Calculated properties

With G₀W₀@r2SCAN (with r2SCAN's spin-orbit coupling added), we obtain for α-cadmium(II) chromate a computed E$_{g}$^dir (G0W0+SOC) of 4.17 eV and a computed offset of the smallest direct gap above the band gap in G0W0 with SOC of 0.04 eV.
With HSE06 hybrid DFT, we obtain for PtSiS [P2$_{1}$3] a computed bandgap energy of 1.99 eV.
With r2SCAN meta-GGA, we obtain for FeP$_{2}$S [P$\bar{1}$] (nonmagnetic calculation) an atomic volume of 14.4 Å3/atom.
Calculations on YbCuAs [P6$_{3}$/mmc] (U: 5, valence: 2) with r2SCAN+U, with Yb²⁺ and U = 5 eV yield a highest filled 4f level in r2SCAN+U of -1.4 eV.